Computed values

The reaction Si2H6(g) → SiH3* + SiH3* (dissociative adsorption) at the two atoms of one dimer (bare Ge and bare Ge) on H-terminated Si0.5Ge0.5(001)-(2×1) apart from the reaction site, pseudomorphically strained to Si (−2.0%) (2.36 nm² slab cell) was studied in r2SCAN+rVV10 (remark: this method missed its lab check on barriers; one random arrangement of the alloy), where its forward reaction barrier from the adsorbed state equals 0.43 eV, its TS energy vs. separated reactants equals -0.02 eV, its Ea,rev equals 2.13 eV and its overall reaction barrier, maximum energy rise from any state to a subsequent state equals 0.43 eV.